DFT results

* germanium (Ge) (space group Fd-3m), ordered Si-for-Ge substitution (1 per 16 Ge sites), neutral Ge15Si cell of symmetry R3m: PBEsol average lattice parameter a referred to the host unit cell 5.655 angstrom
* ruthenium (Ru) (space group P63/mmc), ordered S-for-Ru substitution (1 per 16 Ru sites), neutral Ru15S cell of symmetry Pm: RPBE average lattice parameter a referred to the host unit cell 2.736 angstrom, mean lattice constant b of the host's cell 2.750 angstrom, average lattice constant ⟨c⟩ in terms of the host cell 4.328 angstrom, average angle γ of the host's unit cell 120.05 degrees
* tungsten (W) (space group Im-3m), ordered Li-for-W substitution (1 per 16 W sites), neutral W15Li cell of symmetry Pm-3m: RPBE average lattice parameter a referred to the host unit cell 3.183 angstrom
* InP (space group F-43m), ordered alloy with As on 1 of 8 P sites, neutral In8P7As cell of symmetry F-43m: PBEsol average lattice parameter a referred to the host unit cell 5.904 angstrom
* molybdenum (Mo) (space group Im-3m), ordered Al-for-Mo substitution (1 per 16 Mo sites), neutral Mo15Al cell of symmetry Pm-3m: PBEsol average lattice parameter a referred to the host unit cell 3.126 angstrom
* copper (Cu) (space group Fm-3m), ordered Rh-for-Cu substitution (1 per 16 Cu sites), neutral Cu15Rh cell of symmetry Im-3m: RPBE average lattice parameter a referred to the host unit cell 3.687 angstrom
* aluminum nitride (AlN) (space group P63mc), ordered B-for-Al substitution (1 per 4 Al sites), wurtzite structure, neutral Al3BN4 cell of symmetry Cm, B fills whole (0001) planes: PBEsol (remark: B has broken a bond, so the cell is no longer wurtzite) average lattice parameter a referred to the host unit cell 3.112 angstrom, mean lattice constant b of the host's cell 2.878 angstrom, average lattice constant ⟨c⟩ in terms of the host cell 4.873 angstrom, mean interaxial angle β of the host cell 85.63 degrees, average angle γ of the host's unit cell 117.54 degrees